compound & system & functional & remark & initial-state energy relative to the isolated neutral dangling bond and gas-phase HCl [eV] \\
\hline
Ge dangling bond back-bonded to three Ge atoms near the HfO$_2$/Ge(001) interface & 0.7 Å into the Ge from interface 2, the lower (001) face of Ge against HfO2, total charge 0, reaction: among the atoms of Ge• + HCl, a step that breaks Ge-Ge, Hf-O and O-H and forms Ge-H and Hf-Cl & LC-ωPBE & one path at one site in one model; an end point may not be fully relaxed; not checked against measurements & -1.20 \\